Calculated properties

rev-vdW-DF2 gives I2 adsorbed on Si-terminated MnP-type RhSi(011) (axes b < a < c) precovered with 17.7 F per nm² (lateral cell area: 1.58 nm²) (remark: the surface itself rearranges; an adsorbed state may be short-lived; only a state on top of the layer, and a chemisorbed one may have been missed; the layer has a lower arrangement that the search missed; may include a further rebuilding of the surface) a length of the I–I bond in the adsorbed state of 2.67 angstrom.